{"compound": "Mo diffusion along the coincidence interface of Ru(0001) with β-Si3N4(0001)", "system": "matched at 25:3 surface cells, rotated by 30°, Si3N4 strained by 2.6% and 2.6%", "method": "RPBE", "remark": "the same calculation in r2SCAN missed its lab check; an idealized interface", "energy penalty for substitutional occupancy by Mo relative to its most stable state there [eV]": 0.00, "energy of the Mo–vacancy complex on Ru sites above the most stable Mo configuration there [eV]": 1.08, "E(Mo interstitial or interstitialcy) − E(most stable Mo state there) [eV]": 1.69}